Calculated properties

AlIn₃Sb₂P₂ (Pmm2) by r2SCAN+rVV10 (remark: doubtful: it includes the strain energy of another functional's geometry) -> mixing enthalpy with respect to Pmm2 In₃AlP₄ and Pmm2 In₃AlSb₄ 56.16 meV/atom